| formula | symmetry | system | functional | remark | smallest-magnitude principal value of the ²⁷Al hyperfine tensor [MHz] | intermediate-magnitude principal value of the ²⁷Al hyperfine tensor [MHz] | largest-magnitude principal value of the ²⁷Al hyperfine tensor [MHz] |
|---|---|---|---|---|---|---|---|
| w-AlN | - | hydrogen in an interstitial position adjacent to a substitutional calcium impurity at the aluminum site, charge -1, spin 1/2, about Cs symmetry, nucleus: Al with 4 N at 1.85 to 1.94 Å and 1 H at 2.00 Å, 2.0 Å from the atom with the most spin, mean of 2 alike | HSE06 | this charge is never the stable one; the isotropic part lacks core polarization | -8.08 | -10.8 | -11.2 |
| alpha-Al₂O₃ | R-3c | substitutional silver impurity at the aluminum site, charge 0, spin 1, about C3 symmetry, nucleus: Al with 6 O at 1.86 to 1.99 Å, 2.72 Å from the atom with the most spin | HSE06 | the isotropic part lacks core polarization | -3.79 | -5.18 | -5.18 |